Calculated properties

1. monoclinic ZrO2(-111) hydroxylated to 4.5 bridged OH groups/nm², surface Zr atom (bonded to 6 O, and to Cl of the adsorbate; 1.6 Å below the adsorbate-free surface's top heavy atom; one of 2 alike) beside the adsorbed product of the step O-H* + BCl3 → O-BCl2* + HCl, at a coverage of 0.75/nm²: PBEsol ΔSCF on r²SCAN+rVV10 geometries (remark: its lab check passed, but had no case like this; the product may have lower forms; less sure for a transition metal in a compound) Zr 3d5/2 chemical shift referenced to the substrate's own Zr 3d5/2 line 0.07 eV
2. pristine (0001) facet of β-phase Si3N4, Zr atom (bonded to 4 N, and to 3 N of the surface) of intact adsorbed Zr(NEtMe)4, at a coverage of 0.67/nm²: PBEsol ΔSCF on r²SCAN+rVV10 geometries (remark: not checked against measurements; the surface is metastable, as it has a lower form; partly dissociated, with a bond stretched by over 18%; less sure for a transition metal in a compound) core-level Zr 3d5/2 binding-energy shift (relative to Zr bonded to 4 N in gaseous Zr(NEtMe)4) 1.87 eV